Simulation summary

Task: estimate the PBEsol result for Cs3AgO (space group P6_3/mmc, no. 194).
Answer: formation enthalpy -0.61 eV/atom